amorphous indium-zinc oxide (1:2 In:Zn), O atom (neighbours Zn at 2.02 Å (which has 4 O), Zn at 2.06 Å (4 O), Zn at 2.09 Å (4 O), In at 2.12 Å (5 O); 2.34 Å from the defect) at an O vacancy (charge +2; the missing O was bonded to 3 In and 2 Zn; nearest metals Zn at 2.2 Å, In at 2.4 Å, In at 2.4 Å, Zn at 2.4 Å and In at 2.6 Å), broadening of 1 eV, energy axis shifted so the ZnO peak matches experiment by r2SCAN with half a core hole (remark: not checked against measurements; a learned potential made the glass) => peak cross-section of the O K-edge absorption (1st of 3 peaks) 1.33 Mb, peak cross-section of the O K-edge absorption (2nd of 3 peaks) 0.77 Mb, peak cross-section of the O K-edge absorption (3rd of 3 peaks) 0.64 Mb
amorphous indium-gallium oxide (2:1 In:Ga), O atom (of a hydroxyl; neighbours In at 2.09 Å (which has 7 O), In at 2.19 Å (6 O), In at 2.36 Å (6 O); H at 1.006 Å; 1.01 Å from the defect) at interstitial H (charge +1; as a hydroxyl; nearest metals In at 2.3 Å, In at 2.5 Å, In at 2.8 Å, In at 2.8 Å and In at 2.8 Å), broadening of 1 eV, energy axis shifted so the ZnO peak matches experiment by LAK with a full core hole on r2SCAN geometries (remark: not checked against measurements; a learned potential made the glass) => peak cross-section of the O K-edge absorption (1st of 3 peaks) 0.64 Mb, peak cross-section of the O K-edge absorption (2nd of 3 peaks) 1.29 Mb, peak cross-section of the O K-edge absorption (3rd of 3 peaks) 1.23 Mb
amorphous indium-zinc oxide (2:1 In:Zn), mean spectrum of 8 random O atoms, sample 7, generated by quenching, no defect introduced, smeared by 1 eV, energy axis anchored to the peak position measured for ZnO by r2SCAN with a full core hole (remark: not checked against measurements; a learned potential made the glass) => peak cross-section of the O K-edge absorption (1st of 2 peaks) 0.94 Mb, peak cross-section of the O K-edge absorption (2nd of 2 peaks) 0.78 Mb
amorphous indium-zinc oxide (1:5 In:Zn), O atom (of a hydroxyl; neighbours Zn at 2.02 Å (which has 4 O), Zn at 2.04 Å (4 O), Zn at 2.20 Å (5 O); H at 0.972 Å; 0.97 Å from the defect) at interstitial H (charge +1; as a hydroxyl; nearest metals Zn at 2.4 Å, Zn at 2.4 Å, Zn at 2.6 Å, Zn at 2.7 Å and Zn at 2.7 Å), broadening of 1 eV, energy axis shifted so the ZnO peak matches experiment by LAK with a full core hole on r2SCAN geometries (remark: not checked against measurements; a learned potential made the glass) => peak cross-section of the O K-edge absorption (the only peak) 1.50 Mb